Task: estimate the r2SCAN+rVV10 result for NiTa$_{2}$TeSe$_{4}$ in Cmcm.
Answer: volume-normalized absorption cross section of a small nanosphere in water (400–700 nm) 15 μm²/μm³ and volume-normalized absorption cross section of a small nanosphere in water (700–1350 nm) 5.2 μm²/μm³

Task: estimate the DFT (r2SCAN) result for CuYPH in P4/nmm.
Answer: volume-normalized absorption cross section of a small nanosphere in water (400–700 nm) 13 μm²/μm³ and volume-normalized absorption cross section of a small nanosphere in water (700–1350 nm) 2.5 μm²/μm³

Task: estimate the DFT (r2SCAN) result for Al$_{4}$PtPd$_{3}$La$_{2}$ in P$\bar{4}$m2.
Answer: volume-normalized absorption cross section of a small nanosphere in water (400–700 nm) 30 μm²/μm³ and volume-normalized absorption cross section of a small nanosphere in water (700–1350 nm) 5.2 μm²/μm³

Task: estimate the DFT (r2SCAN) result for CuPt$_{2}$Ni in R$\bar{3}$m.
Answer: volume-normalized absorption cross section of a small nanosphere in water (400–700 nm) 15 μm²/μm³ and volume-normalized absorption cross section of a small nanosphere in water (700–1350 nm) 3.1 μm²/μm³

Task: estimate the DFT (r2SCAN) result for Pt$_{2}$ZrSc$_{2}$ in P4/mbm.
Answer: volume-normalized absorption cross section of a small nanosphere in water (400–700 nm) 19 μm²/μm³ and volume-normalized absorption cross section of a small nanosphere in water (700–1350 nm) 4.2 μm²/μm³

Task: estimate the DFT (r2SCAN) result for DyCr2Ge2 in I4/mmm.
Answer: volume-normalized absorption cross section of a small nanosphere in water (400–700 nm) 12 μm²/μm³ and volume-normalized absorption cross section of a small nanosphere in water (700–1350 nm) 6.0 μm²/μm³

Q: What does DFT (r2SCAN) give for Ir$_{12}$Ca$_{2}$Si$_{7}$ in P$\bar{6}$?
A: The volume-normalized absorption cross section of a small nanosphere in water (400–700 nm) is 13 μm²/μm³ and the volume-normalized absorption cross section of a small nanosphere in water (700–1350 nm) is 3.9 μm²/μm³.

Task: estimate the DFT (r2SCAN) result for Y$_{2}$CaGeC in P4/mmm.
Answer: volume-normalized absorption cross section of a small nanosphere in water (400–700 nm) 12 μm²/μm³ and volume-normalized absorption cross section of a small nanosphere in water (700–1350 nm) 4.6 μm²/μm³

Task: estimate the DFT (r2SCAN) result for ScPt2Ga in I4/mmm.
Answer: volume-normalized absorption cross section of a small nanosphere in water (400–700 nm) 15 μm²/μm³ and volume-normalized absorption cross section of a small nanosphere in water (700–1350 nm) 3.4 μm²/μm³

Task: estimate the DFT (r2SCAN) result for VCr in Pm-3m.
Answer: volume-normalized absorption cross section of a small nanosphere in water (400–700 nm) 6.2 μm²/μm³ and volume-normalized absorption cross section of a small nanosphere in water (700–1350 nm) 6.7 μm²/μm³

Q: What does DFT (r2SCAN) give for Zn$_{6}$Ni$_{6}$Sr in Immm?
A: The volume-normalized absorption cross section of a small nanosphere in water (400–700 nm) is 19 μm²/μm³ and the volume-normalized absorption cross section of a small nanosphere in water (700–1350 nm) is 4.1 μm²/μm³.

Task: estimate the DFT (r2SCAN) result for V4N3 in I4/mmm.
Answer: volume-normalized absorption cross section of a small nanosphere in water (400–700 nm) 14 μm²/μm³ and volume-normalized absorption cross section of a small nanosphere in water (700–1350 nm) 3.6 μm²/μm³

Task: estimate the DFT (r2SCAN) result for NiRuAl2 in Fm-3m.
Answer: volume-normalized absorption cross section of a small nanosphere in water (400–700 nm) 18 μm²/μm³ and volume-normalized absorption cross section of a small nanosphere in water (700–1350 nm) 6.8 μm²/μm³

Q: What does DFT (r2SCAN) give for SnAu$_{4}$Sb in P1?
A: The volume-normalized absorption cross section of a small nanosphere in water (400–700 nm) is 15 μm²/μm³ and the volume-normalized absorption cross section of a small nanosphere in water (700–1350 nm) is 3.5 μm²/μm³.

Q: What does DFT (r2SCAN) give for Hf2GaAl in Amm2?
A: The volume-normalized absorption cross section of a small nanosphere in water (400–700 nm) is 15 μm²/μm³ and the volume-normalized absorption cross section of a small nanosphere in water (700–1350 nm) is 6.5 μm²/μm³.

Task: estimate the DFT (r2SCAN) result for IrRh$_{3}$Ca$_{2}$Si$_{4}$ in P$\bar{4}$m2.
Answer: volume-normalized absorption cross section of a small nanosphere in water (400–700 nm) 23 μm²/μm³ and volume-normalized absorption cross section of a small nanosphere in water (700–1350 nm) 5.5 μm²/μm³